Calculated properties

Na3Sc2AlSe6 in C2/m
functional: r2SCAN
per-atom electron population of the occupied Sc(3d) states: 1.6
per-atom electron population of the occupied Al(3p) states: 1.7
per-atom electron population of the occupied Se(4p) states: 4.9
occupied Se 4p band center relative to the valence band maximum: -2.03 eV

CeSr2O4 in Pbam, #55
functional: r2SCAN
electric field gradient Vzz at Sr: -4.83 ×10²¹ V/m²
strontium electric field gradient (EFG) asymmetry parameter: 0.56
absolute value of eQV_zz/h at the strontium nucleus: 35.6 MHz
highest ν_NQR(Sr): 5.78 MHz
electric field gradient Vzz at Ce: 21.3 ×10²¹ V/m²
cerium electric field gradient (EFG) asymmetry parameter: 0.11

RhZr2Hf in Cmcm, #63
functional: r2SCAN
electric field gradient Vzz at Hf: -4.33 ×10²¹ V/m²
hafnium electric field gradient (EFG) asymmetry parameter: 0.18
absolute value of eQV_zz/h at the hafnium nucleus: 353 MHz
highest ν_NQR(Hf): 75.4 MHz
electric field gradient Vzz at Zr: 4.78 ×10²¹ V/m²
zirconium electric field gradient (EFG) asymmetry parameter: 0.89

C12H24Br8Fe3N24 in P-3, #147
functional: r²SCAN+rVV10
mean Fe Bader volume: 11.0 Å³
mean C Bader volume: 8.8 Å³
mean N Bader volume: 11.7 Å³
mean H Bader volume: 5.9 Å³
mean Br Bader volume: 40.6 Å³

Al7Pt16Zr6 in Fm-3m, #225
functional: r2SCAN
bulk modulus B0: 200 GPa

TmAsSe in Pnma, #62
functional: r2SCAN
remark: metallic, and in good metals electrons carry most of the heat
Pugh's ratio B/G: 1.50
longitudinal acoustic velocity: 4.37 km/s
shear wave velocity: 2.59 km/s
mean sound velocity vm: 2.87 km/s
characteristic Debye temperature Θ: 307 K
minimal lattice thermal conductivity (k_min): 0.69 W/(m·K)

PdRh2W in Pmmn, #59
functional: r2SCAN
spectral reflectance R(λ) at 450 nm: 65 %
spectral reflectance R(λ) at 550 nm: 62 %
spectral reflectance R(λ) at 633 nm: 59 %
spectral reflectance R(λ) at 650 nm: 59 %

Rh2LaCa in Fm-3m, #225
functional: r2SCAN
per-atom electron population of the occupied La(5d) states: 2.3
centre of gravity of the occupied La 5d states with respect to the Fermi energy: -2.41 eV
per-atom electron population of the occupied La(4f) states: 0.2
centre of gravity of the occupied La 4f states with respect to the Fermi energy: -1.76 eV
per-atom electron population of the occupied Rh(4d) states: 8.6
centre of gravity of the occupied Rh 4d states with respect to the Fermi energy: -2.00 eV